We ran TPSS on Y2Re4SiGeC2 in Amm2 and found that its density of states within about 0.4 eV of the Fermi level is 0.506 states/eV per atom.

When a neutral C antisite on the N site (C_{N}) in cubic Zr4C3N in Pm-3m, #221 (32-atom simulation cell) is calculated with DFT (PBEsol), the density of states within about 0.4 eV of the Fermi level is 0.204 states/eV per atom.

When Sn on the In site (Sn_{In}) in trigonal Al3InN3As in P3m1, #156 (ε_biaxial = +3%, strain plane (0001) in the ordered-cell basis, doping level 1/4) is calculated with optB88-vdW, the density of states within about 0.4 eV of the Fermi level is 0.133 states/eV per atom.

When a neutral Ge interstitial in Si6C5Ge in Pmm2 (48-atom cell) is calculated with r2SCAN meta-GGA, the density of states within about 0.4 eV of the Fermi level is 0.084 states/eV per atom.

When C substituting for N (site 4 of 5) in Hf2ZrTi2N5 in Imm2 (20% C) is calculated with r2SCAN meta-GGA, the density of states within about 0.4 eV of the Fermi level is 0.339 states/eV per atom.

We ran DFT-LDA on Au on the Hg site (Au_{Hg}) (next to 3 S and 1 Te) in rhombohedral Hg2STe in R3m, #160 (site fraction 1/14) and found that its density of states within about 0.4 eV of the Fermi level is 0.161 states/eV per atom.

We ran DFT (PBE) on tetragonal Ni4LuP2 in P42/mnm, #136 and found that its density of states within about 0.4 eV of the Fermi level is 0.678 states/eV per atom.

When Al on the Zn site (Al_{Zn}) in rhombohedral ZnGePAs in R3m, #160 (site fraction 1/7) is calculated with DFT (PBE), the density of states within about 0.4 eV of the Fermi level is 0.237 states/eV per atom.

When As on the Si site (As_{Si}) (6-fold site) in trigonal ReNbSi in P31m, #157 (site fraction 1/9) is calculated with DFT (PBEsol), the density of states within about 0.4 eV of the Fermi level is 0.497 states/eV per atom.

When As substituting for Na in Au2Na in Fd-3m (1 in 8) is calculated with DFT (PBE), the density of states within about 0.4 eV of the Fermi level is 0.294 states/eV per atom.

We ran RPBE on trigonal MoTaN2 in P-3m1, #164 and found that its density of states within about 0.4 eV of the Fermi level is 0.392 states/eV per atom.

We ran r2SCAN meta-GGA on Al on the Co site (Al_{Co}) in fluorite-type cobalt disilicide in Fm-3m, #225 (site fraction 1/8) and found that its density of states within about 0.4 eV of the Fermi level is 0.233 states/eV per atom.

When zincblende SnGe is calculated with LDA (VWN), the density of states within about 0.4 eV of the Fermi level is 0.073 states/eV per atom.

We ran optB88-vdW on a neutral Pd antisite on the Se site (Pd_{Se}) in orthorhombic palladium diselenide in Pbca, #61 (24-atom simulation cell) (remark: doubtful: the average over energy may be far from the value at the Fermi level itself, and can even change the other way) and found that its density of states within about 0.4 eV of the Fermi level is 0.617 states/eV per atom.

We ran DFT (PBEsol) on cubic Zn3V in Pm-3m, #221 and found that its density of states within about 0.4 eV of the Fermi level is 0.515 states/eV per atom.

We ran DFT-LDA on Ag5CuSn2 in P21/m (remark: doubtful) and found that its density of states within about 0.4 eV of the Fermi level is 0.230 states/eV per atom.